{"compound": "Co2AgAl3", "space_group": "P3m1", "system": "with the lattice vectors of Co2CuAl3", "method": "PBEsol", "density of states within about 0.2 eV of the Fermi level [states/eV per atom]": 0.656, "spin polarisation near the Fermi level [%]": -41.61, "largest spin moment on one atom [μB]": 1.687, "magnetocrystalline anisotropy (positive for an easy axis) [meV/atom]": 0.046, "magnetocrystalline anisotropy per volume (positive for an easy axis) [MJ/m³]": 0.565, "orbital moment of the most magnetic element [μB]": 0.081}
{"compound": "Ni3AgCuGa3", "space_group": "Pmm2", "system": "ε_biax = +1.5% in the (100) plane", "method": "PBEsol", "density of states within about 0.2 eV of the Fermi level [states/eV per atom]": 0.493, "energy relative to the unstrained cell [meV/atom]": 3.473, "mean in-plane stress, positive in tension [GPa]": 3.041}